Calculated properties

cyclo[CCH(O)CHCHCHCH] adsorbed on Rh(211) / rev-vdW-DF2 / q_ads (Bader) -0.73 e / ΔΦ_ads at an area of 1.07 nm² per adsorbate -0.67 eV / ω_max of the adsorbate (harmonic) 3061 cm⁻¹
the reaction IrHCl2* + H* → IrCl2* + H2* on Ir(111) / harmonic transition-state theory on RPBE//rev-vdW-DF2 (remark: a bond is so stretched that an adsorbate may be little more than its pieces; only an estimate, as no saddle converged) / log10(k_rev/s⁻¹) at 300 °C, per site at unit coverages 8.4
aqueous [LaF4(H2O)3]⁻, distorted pentagonal bipyramidal, singlet / ωB97M-V/SMD//B3LYP-D4 with no outer waters / net atomic charge of lanthanum from intrinsic atomic orbitals 1.72 e / IAO charge per coordinated F (avg.) -0.71 e / IAO group charge averaged over the water ligands 0.04 e / q_IAO(most positive H) 0.416 e
the reaction AlH* → Al* + H* on Al/Sc-terminated Al3Sc(111) / harmonic transition-state theory on optB88-vdW//rev-vdW-DF2 (remark: the same calculation in rev-vdW-DF2 missed its lab check on barriers) / decadic logarithm of the forward rate coefficient in s⁻¹ at 200 °C 9.4 / decadic logarithm of the forward rate coefficient in s⁻¹ at 300 °C 10.0 / decadic logarithm of the forward rate coefficient in s⁻¹ at 400 °C 10.5 / log10(k_rev/s⁻¹) at 300 °C, per site at unit coverages 8.2